HSE06 on r²SCAN geometries gives a Ga atom (bonded to 4 O at 1.82 to 1.91 Å) in InGaZnO4 (amorphous, low density, 5.53 g/cm³) (non-defective cell, melt-quench realization 2) (remark: such values missed their lab check; a learned potential made the glass) a quadrupole coupling C_Q of ⁷¹Ga of -17.3 MHz.